Calculated properties

dissociation of adsorbed Ru(CH₂CHCHCH₂) into Ru* and CH₂CHCHCH₂* on Ru(101̄1) | r²SCAN+rVV10//rev-vdW-DF2 (remark: the same calculation in rev-vdW-DF2 missed its lab check) | activation barrier from the adsorbed reactant: 0.33 eV
the gas-phase reaction TeH(tBu) → TeH2 + Me2C=CH2 | PBE0-D3(BJ) | magnitude of the transition state's imaginary frequency: 194 cm-1 | C-H distance in the transition state (breaking bond): 1.147 Å | Te-C distance in the transition state (breaking bond): 3.546 Å | Te-H distance in the transition state (forming bond): 2.329 Å
hydroxylated monoclinic ZrO2(-111), with 4.5 bridging OH per nm², reaction [C4H9S]* + Ru(tmm)(CO)3 → [C4H9S]Ru(tmm)(CO)2* + CO (Ru(tmm)(CO)3 = tricarbonyl(trimethylenemethane)ruthenium) at a full inhibitor layer of butanethiol (bound by BuSH + OH* → C4H9S* + H2O; 3.0 per nm²), less one molecule per cell,, 1.33 nm² cell, gas at 10 Pa | transition-state theory on HSE06-D3(BJ)//r²SCAN+rVV10 (remark: not checked against measurements; an unconfirmed saddle; with estimated vibrations) | Arrhenius activation energy of the reaction from the adsorbed state (250 °C): 1.77 eV | log10 of the rate constant of the reaction from the adsorbed state in s⁻¹ (250 °C): -3.9 | log10 of the reverse rate constant in s⁻¹ (250 °C): 4.0 | log10 of the reaction probability per collision (250 °C): -12.3
reaction SiClI* → SiI* + Cl* on Si-terminated ZrSi2(021) (axes c < a < b) | RPBE//rev-vdW-DF2 (remark: the saddle is mainly another motion than the bond's breaking) | activation barrier from the adsorbed reactant: 0.28 eV
fluorinated α-Al₂O₃(11̄02) (8.2 nm⁻² terminal F, 8.2 nm⁻² bridging F) with adsorbed NH₃, coverage 0.82 per nm², intact | r²SCAN+rVV10 (remark: not checked against measurements; the surface is metastable, as it has a lower form; a bond of the surface opens) | adsorption energy (negative if bound): -1.62 eV
gas-phase electron-impact dissociative ionization OsCl₃ + e⁻ → Cl⁺ + OsCl₂ + 2e⁻ | r²SCAN-D4//ωB97X-D3(BJ) (remark: not checked against measurements) | thermochemical threshold energy at 0 K: 16.70 eV
reaction SiN(C(CH3)(NCH3))(CH3)* → Me-amd* + Si* on Si-terminated MnP-type RhSi(011) (axes b < a < c), Me-amd: N,N'-dimethylacetamidinate | rev-vdW-DF2 (remark: not checked against measurements) | reaction energy (each species adsorbed separately): 0.13 eV
t-Hf₀.₅Zr₀.₅O₂:Ga (P42/nmc) with 6.25% Ga on the cation sublattice and 1.56% charge-compensating V_O on the O sublattice, clamped to the polar phase's (001) plane at 0% biaxial strain, in its own lowest orientation, one quasi-random Hf15Zr15Ga2O63 cell | r²SCAN (remark: the same calculation in r2SCAN+rVV10 missed its lab check; the tetragonal cell is distorted, and is tetragonal only on average) | energy relative to the polar Pca21 film: 17.1 meV per formula unit
the gas-phase reaction TiCl4 + cyclo[CH2SiH2CH2SiH2] → Ti(CH2SiH2CH2SiH2Cl)Cl3, second reactant: a molecular model of a carbosilane ring of two Si; surface modeled: a low-k organosilicate | ωB97X-D3(BJ) (remark: another of the model's groups binds in the highest saddle, which may lie too low) | activation entropy at 298 K and 1 bar (from separated reactants, singlet path): -172.8 J/(mol K) | zero-point contribution to the activation enthalpy (from separated reactants, singlet path): 6.4 kJ/mol
Si₂₇C₁₈O₄₅H₅₄ model of organosilicate glass (SiCOH) with a methyl-to-silicon ratio of 2:3, reaction Si-CH3 + H2O → Si-OH + CH4 of one molecule with one Si-CH3 bond, at one 1.83 Å bond picked as typical, with the attacked Si bonded to 3 O and 1 C, and the leaving C to 3 H and 1 Si at angles of 108°, 111° and 113° to the bond | r²SCAN+rVV10 (remark: barely checked against measurements; the glass is a bond-switching model; probably about 0.2 eV too low, to judge by coupled cluster on molecules) | transition-state energy (relative to the free gas and the empty glass): 1.78 eV | activation barrier (from the molecule's lowest state beside the bond): 2.27 eV
HfOsGe in #189, r2SCAN structure | r²SCAN | mean Fermi velocity: 5.64 ×10⁵ m/s
organosilicate glass (SiCOH) with CH3/Si = 1/3 (Si₃₀C₁₀O₅₅H₃₀ model), reaction Si-CH3 + NH3 → Si-NH2 + CH4 of one molecule with one Si-CH3 bond, at one 1.83 Å bond picked as typical, with the attacked Si bonded to 3 O and 1 C, and the leaving C to 3 H and 1 Si at angles of 108°, 112° and 113° to the bond | PBE0-D3(BJ) on r²SCAN+rVV10 geometries (remark: barely checked against measurements; the glass is a bond-switching model; probably about 0.2 eV too low, to judge by coupled cluster on molecules) | transition-state energy (relative to the free gas and the empty glass): 2.11 eV | activation barrier (from the molecule's lowest state beside the bond): 2.35 eV
a-InGaZnO₄, O atom (neighbours Ga at 1.87 Å (which has 5 O), Zn at 2.03 Å (4 O), In at 2.13 Å (5 O); 3.3 Å from the defect) at an O vacancy (charge +1; the missing O was bonded to 3 In and 1 Zn; nearest metals In at 2.1 Å, In at 2.3 Å, In at 2.4 Å, Zn at 2.4 Å and Zn at 3.0 Å) | LAK on r²SCAN geometries (remark: a learned potential made the glass; it may ionize in a larger cell; this form is never the stable one in HSE06) | net s spin on the atom (in its PAW sphere): 0.005 electrons | net p spin on the atom (in its PAW sphere): 0.059 electrons
4H-carborundum in #186, W at an interstitial site (Wᵢ), 4H polytype, charge +1, spin 1/2, about C3v symmetry, nucleus: W with 6 C at 2.19 to 2.31 Å and 6 Si at 2.21 to 2.55 Å, part of the defect and with the most spin | HSE06 (remark: transition-metal guests' couplings missed their lab check; the orbital term is left out, and may be large; the isotropic part lacks core polarization; in a test radical the isotropic part was over 25% off the all-electron value) | axial ¹⁸³W hyperfine coupling b (A∥ = a + 2b): 17.6 MHz
interstitial H in non-crystalline In-Sn oxide of metal ratio In:Sn = 9:1, 153-atom sample no. 5, Fermi level at the conduction band minimum, against ½H2 | HSE06 (relaxed in HSE06) (remark: a learned potential made the glass; the activation energy is too high, to judge by measurements) | lowest formation energy plus long-range migration barrier (charge +1): -0.35 eV
an interstitial O2 molecule in amorphous In-Zn oxide (In:Zn = 1:5), at a site beside a void where it rests at charge 0 as a triplet O2 molecule, with O bonded to no metal, and O bonded to Zn at 2.34 Å | HISS (remark: a learned potential made the glass; not checked against measurements, and a related check on crystals missed; one site in one model; includes a lasting rearrangement of the glass) | transition level below conduction band (0/-2): 0.81 eV | transition level below conduction band (0/-1): 1.80 eV | transition level below conduction band (-1/-2): -0.18 eV